SevenNet-l3i5 (machine-learned potential) gives Ru2CoCu (Pmmm, orthorhombic) a bulk elastic modulus of 236 GPa.

PET-OMAD-S (machine-learned potential) gives Sn3Ge2Si (P3m1, trigonal) a bulk elastic modulus of 52 GPa.

PET-MAD-S 1.6 (machine-learned potential) predicts that In4As3Sb (P-43m, cubic) has a bulk elastic modulus of 52 GPa.

MACE-MPA-0+D3(BJ) (machine-learned potential) predicts that AlIn2GaO6 (R3, rhombohedral) has a bulk elastic modulus of 174 GPa.